Task: estimate the HSE06+D3(BJ) result for AsGaGeS (P3m1) (remark: doubtful: it includes the strain energy of another functional's geometry).
Answer: E_f -0.40 eV atom⁻¹

Task: estimate the r2SCAN meta-GGA result for Au3Cs3F3KRb2 (Cm).
Answer: mass per unit volume 5.474 g/cc, average distance from each atom to its closest neighbor 2.860 Å, a 7.397 Å, length of lattice vector b 12.86 Å, c lattice constant 8.371 Å and interaxial angle β in the conventional cell 106.8 degrees

Q: What does HSE06 hybrid DFT give for AgGa4LaMg (P4/mmm)?
A: The V/N is 21.4 Å³ per atom.

Task: estimate the HSE06+BSE result for CdMgS4Zn2 (I-42m) (ε_[110] = +1.5%, uniaxial).
Answer: RI at 589 nm (incl. excitons) 2.481

Q: What does mBJ give for F4H2KRb (I422) (remark: doubtful)?
A: The mh* (harmonic average over directions) is 7.779 m_e.

Q: What does DFT (PBEsol) give for AgCu3Nb6 (Amm2) (under biaxial strain of -2.25% in the (010) plane)?
A: The minimum optical phonon frequency ω_min at the Γ point (imaginary modes negative) is 50.76 cm-1.

Q: What does BEEF-vdW give for RhTa5 (P4/mmm)?
A: The V/N is 17.6 Å³ per atom.

Task: estimate the HSE06 hybrid DFT result for KSrZr2O6 (P4/mmm).
Answer: E_f -2.87 eV atom⁻¹

Q: What does r2SCAN meta-GGA give for Au2CrO2 (P-3m1) (in the Ag2CrO2 lattice) (remark: doubtful)?
A: The density of states N(E) averaged over approximately EF ± 0.2 eV is 0.351 states/eV per atom.

Q: What does DFT (PBEsol) give for Ge2NiPdSi2 (R-3m)?
A: The elastic stiffness constant C33 is 175.0 GPa, the elastic stiffness constant C44 is 26.02 GPa, the Poisson's ratio (Voigt–Reuss–Hill average) is 0.414, the speed of sound (longitudinal, polycrystalline) is 5.038 km s⁻¹, the vt (polycrystal) is 1.931 km s⁻¹ and the Debye temperature ΘD from the average sound velocity is 261.4 K.

Q: What does rVV10 give for Bi2Cu2O2SSe (P4mm)?
A: The elastic stiffness constant C33 is 92.84 GPa, the elastic stiffness constant C44 is 23.79 GPa and the Poisson's ratio (Voigt–Reuss–Hill average) is 0.330.

Q: What does MACE-MPA-0 (machine-learned potential) give for B2GeO3S3Zr (P1)?
A: The bulk elastic modulus is 27 GPa.